First-principles data

low-density a-InGaZnO4 (ρ = 4.75 g/cm³), O atom (bonded to 1 In, 1 Ga and 2 Zn; 3.11 Å from the defect) at an O vacancy (charge 0; the missing O was bonded to 3 In; nearest metals In at 1.7 Å, In at 1.9 Å, In at 2.0 Å, Zn at 3.1 Å and Zn at 3.4 Å) by r2SCAN meta-GGA (remark: such values missed their lab check; a learned potential made the glass) → ¹⁷O quadrupole coupling constant (C_Q) 3.61 MHz, EFG asymmetry parameter η 0.65
amorphous multicomponent oxide with In, Ga and Zn cations in a mole ratio of 4:2:3, O atom (bonded to 1 In, 1 Ga and 1 Zn; 3.65 Å from the defect) at an O vacancy (charge 0; the missing O was bonded to 2 In and 2 Zn; nearest metals In at 1.7 Å, In at 2.2 Å, Zn at 2.2 Å, Zn at 2.6 Å and In at 3.4 Å) by HSE06 on r²SCAN geometries (remark: such values missed their lab check; a learned potential made the glass) → ¹⁷O quadrupole coupling constant (C_Q) 4.19 MHz
amorphous multicomponent oxide with In, Ga and Zn cations in a mole ratio of 1:1:4, O atom (neighbours Zn at 1.97 Å (which has 3 O), Ga at 1.97 Å (5 O), Zn at 2.03 Å (4 O), In at 2.19 Å (6 O); 2.66 Å from the defect) at an O vacancy holding one H (charge -1; as H on metal; the missing O was bonded to 1 Ga and 2 Zn; nearest metals Zn at 1.6 Å, Zn at 1.7 Å, Zn at 2.1 Å, Zn at 2.2 Å and Zn at 3.3 Å) by LAK on r²SCAN geometries (remark: such values missed their lab check; a learned potential made the glass; it may ionize in a larger cell; metals trap two of the electrons, and in HSE06 such forms are almost never as stable as charge +1; includes a lasting rearrangement of the glass) → ¹⁷O quadrupole coupling constant (C_Q) -2.39 MHz, EFG asymmetry parameter η 0.43
amorphous multicomponent oxide with In, Ga and Zn cations in a mole ratio of 10:1:1, O atom (bonded to 2 In and 1 Ga at 1.80 to 2.22 Å), quenched structure 4, no defects by LAK on r²SCAN geometries (remark: such values missed their lab check; a learned potential made the glass; the sign means little, as η is near 1) → ¹⁷O quadrupole coupling constant (C_Q) -3.13 MHz
amorphous multicomponent oxide with In, Ga and Zn cations in a mole ratio of 2:1:1, O atom (bonded to 3 In and 1 Ga; 2.87 Å from the defect) at an O vacancy (charge +2; the missing O was bonded to 2 In and 1 Ga; nearest metals In at 2.2 Å, Ga at 2.9 Å, Zn at 3.2 Å, In at 3.4 Å and Ga at 3.8 Å) by LAK on r²SCAN geometries (remark: such values missed their lab check; a learned potential made the glass) → ¹⁷O quadrupole coupling constant (C_Q) -3.36 MHz
amorphous multicomponent oxide with In, Ga and Zn cations in a mole ratio of 1:3:2, O atom (bonded to 1 In, 1 Ga and 1 Zn; 3.39 Å from the defect) at an O vacancy (charge 0; the missing O was bonded to 2 In, 1 Ga and 1 Zn; nearest metals In at 1.4 Å, Ga at 1.6 Å, In at 2.5 Å, Zn at 2.6 Å and Ga at 3.7 Å) by r2SCAN meta-GGA (remark: such values missed their lab check; a learned potential made the glass) → ¹⁷O quadrupole coupling constant (C_Q) 4.90 MHz, EFG asymmetry parameter η 0.37